{"compound": "gaseous Sb(OEt)", "system": "name: ethoxoantimony", "method": "r²SCAN-D4//ωB97X-D3(BJ)", "remark": "the singlet is spin-contaminated, so the true gap is probably about twice this", "singlet–triplet electronic energy gap (ES − ET) [eV]": 0.25}
{"compound": "monoclinic Hf0.5Zr0.5O2, space group P21/c, doped with scandium (6.25% of cation sites) and containing 1.56% compensating oxygen vacancies", "system": "polar-phase (001) in-plane lattice, ε∥ = +2%, this phase in its lowest-energy epitaxial orientation, single quasirandom Hf15Zr15Sc2O63 supercell", "method": "r²SCAN+rVV10", "effective coordination number (ECN) of Sc": 6.2, "average bond distance of Sc to its bonded neighbors [Å]": 2.128, "effective coordination number (ECN) of Hf": 6.6, "average bond distance of Hf to its bonded neighbors [Å]": 2.123, "effective coordination number (ECN) of Zr": 6.6, "average bond distance of Zr to its bonded neighbors [Å]": 2.136}
{"compound": "methylated amorphous SiO2 (a model of SiOCH), with 2.8 Si-CH3 and 1.4 OH per nm², carrying the product of O-H* + Ru(tmm)(CO)3 → O-Ru(CO)3(tmm·H)*", "system": "reaction Ru(CO)3(tmm·H)* + H2 → RuH(CO)3(tmm·H)* + H* (with that H on an atom that held the fragment), 1.45 nm² cell", "method": "optB88-vdW//r²SCAN+rVV10", "remark": "not checked against measurements; one patch of a glass that a learned potential made; the precursor's own reaction is doubtful; the reference surface relaxed to a lower form; the slab may have a lower form; the surface rearranged as it relaxed", "ΔE‡ relative to the separated reactants [eV]": 1.20, "adsorbed-product state energy with respect to the isolated reactants [eV]": 0.23}
{"compound": "Si(111), with one H on each top Si atom, then modified (added HCl: 5.2 per nm²)", "system": "recoil ejection of SiCl3 from the surface, kick along the outward normal to the group SiCl3 as a whole, which has 1 Si-Si bond to the surface and whose Si lies 1.72 Å below the highest atom, 1.15 nm² cell at 0 K", "method": "DFT-r2SCAN", "length of its Si-Si bond to the surface (before the kick) [Å]": 2.33, "mean Si-Cl bond length within the group (before the kick) [Å]": 2.04, "Σq_Bader of the group before the kick [e]": -0.38}
{"compound": "dissociation of adsorbed RuO(acac) into adsorbed RuO and adsorbed acetylacetonate on the (10-11) surface of Ru", "system": "acac: acetylacetonate", "method": "rev-vdW-DF2", "remark": "this method puts whole depositions too far uphill", "ΔE of reaction with adsorbates at infinite separation [eV]": -0.20}
{"compound": "loss of Br⁻ from gaseous FeBr2(CO)2⁻ to give FeBr(CO)2", "method": "ωB97M-V//ωB97X-D3(BJ)", "remark": "not checked against measurements; a ground state's spin is unsure", "D(0 K) [eV]": 2.10}
{"compound": "the 180° domain wall on (31-40) in wurtzite SiC", "system": "an IDB* with a kink every 3½ cells, whose step moves those kinks, at -2% biaxial strain across the polar axis", "method": "DFT-r2SCAN", "remark": "not checked against measurements", "DW energy [mJ/m²]": 563.4, "DW migration barrier (whole wall, one step) [mJ/m²]": 312.1, "ΔP between the adjacent domains [μC/cm²]": 399.5}
{"compound": "NH2 adsorbed on Al-terminated θ-CuAl2(001)", "method": "optB88-vdW//rev-vdW-DF2", "remark": "the same calculation in rev-vdW-DF2 missed its lab check", "E_form using NH3 gas and H2 gas as references [eV]": -1.30}
{"compound": "gallium nitride", "system": "Ge on the N site, charge 0, spin 1/2, about C1 symmetry, nucleus: Ge with 4 Ga at 2.24 to 2.33 Å, part of the defect and with the most spin", "method": "r²SCAN on HSE06 geometries", "⁷³Ge quadrupolar coupling constant [MHz]": -116, "site spin magnetisation (Voronoi-cell integration) [electrons]": 0.381}
{"compound": "splitting of MoO(OH)* into co-products MoO* and OH* on the (110) face of molybdenum", "method": "harmonic transition-state theory on RPBE//rev-vdW-DF2", "log10(k1/s⁻¹), forward step, T = 200 °C": 7.3, "log10(k1/s⁻¹), forward step, T = 300 °C": 8.3, "log10(k1/s⁻¹), forward step, T = 400 °C": 9.0, "base-10 logarithm of the per-site reverse rate constant in s⁻¹ at 300 °C and unit coverages": 10.6}
{"compound": "gaseous TeH(SH)", "system": "name: hydrido(sulfanyl)tellurium", "method": "ωB97X-D3(BJ)", "center-to-ligand Te-H separation [Å]": 1.655, "r(Te-S) [Å]": 2.363, "angle subtended at Te by H and S [°]": 96}
{"compound": "gaseous Al(OH)", "method": "PBE0-D3(BJ)", "μ [D]": 1.00, "HOMO eigenvalue [eV]": -6.63, "calculated ΔE_HOMO-LUMO [eV]": 5.72, "zero-point vibrational correction [kJ/mol]": 29.6, "S° at T = 298 K [J/(mol K)]": 235, "harmonic wavenumber of the strongest infrared band [1/cm]": 835}
{"compound": "gaseous Te(iPr)", "system": "name: isopropyltellurium", "method": "ωB97X-D3(BJ)", "remark": "a structure keeps a stray imaginary mode", "Hirshfeld charge on Te [e]": 0.03, "isopropyl Hirshfeld charge [e]": -0.03, "spin population (Hirshfeld) of the tellurium atom": 0.93, "Hirshfeld spin population on the isopropyl ligand": 0.07}
{"compound": "bare Cu(111)", "system": "reaction Hf(NMe2)4 → Hf(NMe2)3* + NMe2* (Hf(NMe2)4 = tetrakis(dimethylamido)hafnium) at a full inhibitor layer of 1-hexyne (bound by BuCCH → C6H9* + ½ H2; 6.1 per nm²), less one molecule per cell,, 1.48 nm² cell, gas at 10 Pa", "method": "transition-state theory on r²SCAN+rVV10", "remark": "not checked against measurements; a surface atom is drawn up, over an unknown barrier; from a constrained structure, not a true saddle; its electronic state is in doubt; the final products' energy is unknown; the inhibitors move aside, over an unknown barrier; with estimated vibrations", "log10 of the site-normalized net reaction rate in s⁻¹ at 150 °C, with competing channels neglected": -50.0, "log10 of the site-normalized net reaction rate in s⁻¹ at 250 °C, with competing channels neglected": -41.5, "log10 of the site-normalized net reaction rate in s⁻¹ at 350 °C, with competing channels neglected": -35.7}
{"compound": "CH3CH2CH2CH3 adsorbed on Si-terminated tetragonal WSi2(112)", "method": "detailed balance with unit sticking on rev-vdW-DF2", "remark": "this method missed its lab check on binding energies", "log10 of the rate constant for desorption in s⁻¹ at 200 °C": 11.6, "log10 of the rate constant for desorption in s⁻¹ at 300 °C": 12.2, "log10 of the rate constant for desorption in s⁻¹ at 400 °C": 12.6}
{"compound": "Si(NH3) + F⁺ + 2e⁻ channel in the electron ionization of gas-phase SiF(NH3)", "method": "B2GP-PLYP-D3(BJ)//ωB97X-D3(BJ)", "remark": "not checked against measurements", "0 K thermochemical limit for the reaction [eV]": 23.23}
{"compound": "amorphous Ti42C17N41 with one Ti atom replaced by K", "system": "mean across local environments, one per site", "method": "PBEsol on r²SCAN geometries", "remark": "not checked against measurements; a learned potential made the glass; some hops differ from the host atom's; only 2 sites gave a value; sites were chosen for an easy hop of the host's atom", "defect-pair binding energy with a neighbouring V_Ti (positive: attractive, negative: repulsive) [eV]": 1.24}
{"compound": "Si-N bond breaking by acid hydrolysis (H3O⁺ in water, Si3N4 cluster model Si(NH2)2(OH)-N(SiH3)2)", "system": "with 3 extra explicit water molecules and 1 M etchant, via an associative route", "method": "ωB97M-V/SMD//B3LYP-D4", "remark": "this method missed its lab check", "electronic energy of adduct INT3 minus the sum of the electronic energies of the isolated reactants [kJ/mol]": -130.5, "electronic energy of the fourth transition state relative to the separated reactants (3 H transfers) [kJ/mol]": -79.6, "ΔE_elec of adduct IM4 relative to the isolated reactants [kJ/mol]": -140.3, "ΔEel(TS5, Si–N cleavage) vs. separated reactants [kJ/mol]": -128.2, "electronic energy of the product complex relative to the isolated reactants [kJ/mol]": -183.5}
{"compound": "InGaZnO4 (R3m) with Sn on 11.1% of the Zn sites (1.4×10²¹ cm⁻³)", "system": "crystal with Ga and Zn in separate layers, periodic array of neutral dopants, at the undoped r2SCAN lattice, no spin-orbit coupling", "method": "HSE06 on r²SCAN geometries", "remark": "not checked against measurements", "calculated undoped band-gap energy Eg0 [eV]": 2.995}
{"compound": "IGZO", "space_group": "P2/m, No. 10", "system": "Hf on the In site complexed with Al on the Ga site, Ga and Zn ordered in rows, charge +1, on the In site with 6 O at 2.17 to 2.23 Å, atom: Al with 5 O at 1.81 to 2.00 Å, part of the defect", "method": "HSE06 ΔSCF on r²SCAN geometries", "remark": "such values missed their lab check, which had only other elements", "Al 2p core-level binding energy shift relative to substitutional Al on the Ga site in charge state 0 [eV]": 0.40}
{"compound": "the gas-phase dissociative ionization e⁻ + SiCpMe3 → SiMe3 + Cp⁺ + 2 e⁻", "method": "PBE0-D3(BJ)//ωB97X-D3(BJ)", "remark": "not checked against measurements", "0 K thermochemical limit for the reaction [eV]": 11.34}
{"compound": "In2O3(111) (bixbyite, Ia-3, fluorinated surface, 3.4 F/nm²)", "system": "reaction In(acac)2* + F* → In vacancy + InF(acac)2(g) at a top In atom (originally bonded to 3 O and 3 F), periodic surface cell, 1.78 nm² in area", "method": "rev-vdW-DF2//r²SCAN+rVV10", "remark": "not checked against measurements; a state may be metastable", "etch product desorption energy [eV]": 4.23}
{"compound": "amorphous organosilicate dielectric (SiCOH) with a CH2 bridge fraction of 0.25 (model composition Si32C16O48H32)", "system": "reaction Si-C + H2 → Si-H + H-C of one molecule with one Si-C bond, a single typical 1.86 Å bond between the attacked Si (bound to 2 O, 2 C) and the leaving C (bound to 2 H, 2 Si, angles to the bond 107°, 110°, 115°)", "method": "transition-state theory on r²SCAN+rVV10", "remark": "not checked against measurements; the glass is a bond-switching model; other bonds change too; no tunnelling or back reaction", "lg A at 25 °C (prefactor A in s⁻¹, incl. ZPVE contribution)": 10.9, "log10 of the rate constant in s⁻¹ from the pre-reaction complex at 400 °C": -11.3, "log10 of the reaction rate per bond in s⁻¹ at 400 °C, in equilibrium with the gas at 1 bar": -16.0, "lg A at 400 °C (prefactor A in s⁻¹, incl. ZPVE contribution)": 10.9, "log10 of the rate constant in s⁻¹ from the pre-reaction complex at 900 °C": -2.0, "log10 of the reaction rate per bond in s⁻¹ at 900 °C, in equilibrium with the gas at 1 bar": -6.5}
{"compound": "titanium aluminide", "space_group": "P4/mmm, No. 123", "system": "freestanding 3.05 nm thick membrane with (001) surface orientation, made, orientation relative to the four-atom cell axes, 15 atomic planes with aluminum as the outermost plane on each side", "method": "DFT-r2SCAN", "separation of atomic planes 1 and 2 from the top after relaxation [Å]": 1.880, "separation of atomic planes 2 and 3 from the top after relaxation [Å]": 2.063, "separation of atomic planes 3 and 4 from the top after relaxation [Å]": 2.022}